Calculated properties

- GeZr2S3Se3 (P3m1), -1.5% biaxial strain in the (10-10) plane: r²SCAN+rVV10 (remark: without LO-TO splitting) top optical phonon 347 cm-1